Computed values

With HSE06 hybrid DFT, we obtain for Ag3 In2 Zn1 (No. 123) (cell parameters taken from Mg3ZnIn2) a calculated band gap of 0.00 eV.